DFT results

Ga2SeS [Imm2], sheet, 2 layers
functional: r²SCAN
ionization potential: 5.9 eV

alpha-strontium metasilicate [C2/c], substitutional Na on the Sr site (site 2 of 2), substitution level 1/6
functional: r2SCAN+rVV10
total magnetic moment per cell: 1 μ_B
max. atomic spin moment ms: 0.097 μ_B

tetragonal MgAuZn₂(100) [I4/mmm], film thickness 10.1 Å
functional: HSE
remark: doubtful: it includes the strain energy of another functional's geometry
γ_surf: 1.0 J/m2

tetragonal CaLa₄N₄ [I4/m]
functional: GGA-PBEsol
B0: 76 GPa

Ga5AlN4P2 [P3], neutral N vacancy (next to 1 Al and 3 Ga), 36-atom cell
functional: HSE
remark: doubtful: the k-mesh, or the interpolation on it, may be too coarse
total magnetic moment per cell: 0.250 μ_B
max. atomic spin moment ms: 0.028 μ_B

rhombohedral Mn₄CoTe₆ [R3̄]
functional: GGA-PBEsol
net spin moment: 1.0 Bohr magnetons per atom

tetragonal MgRhZn [I4mm], substitutional Ag on the Mg site, substitution level 1/9
functional: HISS
density of electronic states g(E) within roughly 0.4 eV on either side of the Fermi level: 0.209 states/eV per atom

tetragonal TiPd₅Sb [P4/mmm], neutral Pd-site vacancy (10-fold site), 28-atom supercell, referenced to the pure elements
functional: GGA-PBEsol
defect formation energy: 1.6 eV

Hf3ZrC2Sn2 [P3m1]
functional: HSE
computed E_gap: 0.0 eV

monoclinic MgPb₄Se₅ [C2/m], neutral Mg-on-Pb antisite defect (site 1 of 2), 30-atom supercell, referenced to the pure elements
functional: SevenNet-0 (machine-learned potential)
defect formation energy: -1.1 eV

MgPtIn [I4mm], (100) surface, 8.7 Å film
functional: r²SCAN
γ_surf: 1.2 J/m2

MoPAs [C2/m]
functional: r²SCAN
cell length a: 8.802 Å
cell length b: 3.259 Å
length of lattice vector c: 7.608 Å
ρ_calc: 7.105 g/cm^3
⟨dNN⟩: 2.441 Å
β angle of the conventional unit cell: 120.2 °

monoclinic CePd₂Al₂In₆ [C2/m]
functional: HSE
computed E_gap: 0.0 eV

B1 cerium monoantimonide(001), film thickness 15.7 Å
functional: PBEsol+SOC
remark: doubtful
computed E_gap: 0.0 eV
measured: bulk CeSb (Fm-3m): band gap = 0 eV (a metal, no gap)

monoclinic Ag₂Ga₂STe₃ [C2], substitutional As on the Te site (site 1 of 2), substitution level 1/12
functional: r²SCAN
cell length a: 12.88 Å
cell length b: 6.302 Å
length of lattice vector c: 6.076 Å
⟨d⟩ from the doped site to its 4 NNs: 2.516 Å
lattice volume change on a per-atom basis: -1.623 %

orthorhombic Co₄Ni₃(110) [Immm], film thickness 10.0 Å
functional: GGA-PBEsol
⟨dNN⟩: 2.402 Å
z_max − z_min of the slab's atomic positions: 7.950 Å
minimum distance between any two atoms: 2.374 Å

CdNiF₄, (010) film, ~10 Å thick ({110} of the parent tetragonal lattice), outermost F replaced by Cl
functional: HSEsol
CBM depth below vacuum: 4.7 eV

tetragonal LaZnPO(100) [P4/nmm], film thickness 8.0 Å
functional: GGA-PBEsol
γ_surf: 1.0 J/m2

tetragonal CaLaCo₄As₄(101) [P4/mmm], film thickness 7.4 Å
functional: r²SCAN
remark: doubtful: the cells may be in different spin or electronic states, so their differences needn't come from the stated change
net spin moment: 0.3 Bohr magnetons per atom

monoclinic In₅Al₃P₃As₅ [Pm], substitutional Sb on the As site (site 5 of 5), substitution level 1/10
functional: HSE
computed largest Eg near the Fermi energy: 1.394 eV
computed gap between the highest occupied and lowest unoccupied levels: 1.394 eV

trigonal VMoC [P3m1], neutral vanadium-site vacancy, 27-atom supercell
functional: HSE12s
density of electronic states g(E) within roughly 0.4 eV on either side of the Fermi level: 0.447 states/eV per atom

hexagonal LaH₃O₃, neutral La-site vacancy, 28-atom supercell, referenced to the pure elements
functional: PBEsol+D3(BJ)
remark: doubtful: it includes the strain energy of another functional's geometry
defect formation energy: 14.3 eV

orthorhombic SnReS₄ [Pmma], sheet, 1 monolayer
functional: r2SCAN+rVV10
density of electronic states g(E) within roughly 0.2 eV on either side of the Fermi level: 0.394 states/eV per atom

tetragonal LaRuFeP₂ [I4̄m2], substitutional Zr on the La site, substitution level 1/5
functional: PET-MAD-S 1.6 (machine-learned potential)
energy of substitution: 2.1 eV

ThCr2Si2-type GdIr₂Si₂(100), film thickness 8.1 Å
functional: v2-sregTM
remark: not the ground state
net spin moment: 1.4 Bohr magnetons per atom

Nb2Ir2GaBi [I-42d]
functional: GGA-PBEsol
mean atomic volume: 19 Å3/atom

monoclinic Hf₅C₄N(100) [C2/m], film thickness 18.7 Å
functional: GGA-PBEsol
WF: 4.1 eV

trigonal Fe₂Co₃Ge [P3̄m1], neutral Co-on-Fe antisite defect, 36-atom supercell, referenced to the pure elements
functional: r²SCAN
remark: doubtful
defect formation energy: 0.6 eV

BaB6 [Pm-3m], (110) surface, 9.0 Å film
functional: GGA-PBEsol
⟨dNN⟩: 1.887 Å
z_max − z_min of the slab's atomic positions: 7.632 Å
minimum distance between any two atoms: 1.597 Å

CsCl-type OsAl(110), film thickness 6.4 Å
functional: HSEsol
remark: doubtful: it includes the strain energy of another functional's geometry
γ_surf: 2.9 J/m2

cubic MgScNi₄ [F4̄3m], neutral Mg-site vacancy, 24-atom supercell
functional: LDA
density of electronic states g(E) within roughly 0.4 eV on either side of the Fermi level: 0.857 states/eV per atom

monoclinic MoInO₄ [P2₁/c]
functional: PBEsol+DMFT
largest persistent d-electron local moment in the paramagnet: 0.807 μ_B
maximum short-time (τ = 0) d-shell moment: 1.641 μ_B